compound; system; theory; shortest N(adsorbate)-Ir(surface) bond length [Å]
HNEtMe adsorbed on bare Ir(111); 0.98 intact molecules per nm²; vdW-DF2; 2.32